First-principles data

* Pt7Se8 in P-3m1, spin-orbit: if heavy: Ziman's formula (on r2SCAN's electron-phonon coupling, with PBEsol's spin-orbit correction) (1/ρ)(dρ/dT) of the phonon-limited resistivity at 300 K in r2SCAN with any SOC correction 0.354 % per K
* moncheite (platinum ditelluride), spin-orbit: if heavy: Ziman's formula (on r2SCAN's electron-phonon coupling, with PBEsol's spin-orbit correction) (1/ρ)(dρ/dT) of the phonon-limited resistivity at 300 K in r2SCAN with any SOC correction 0.349 % per K
* TiSiTe in I4/mmm: Ziman's formula (on r2SCAN's electron-phonon coupling, with PBEsol's spin-orbit correction) (1/ρ)(dρ/dT) of the phonon-limited resistivity at 300 K in r2SCAN with any SOC correction 0.394 % per K
* La2BiTe in R-3m, spin-orbit: if heavy: Ziman's formula (on r2SCAN's electron-phonon coupling, with PBEsol's spin-orbit correction) (1/ρ)(dρ/dT) of the phonon-limited resistivity at 300 K in r2SCAN with any SOC correction 0.344 % per K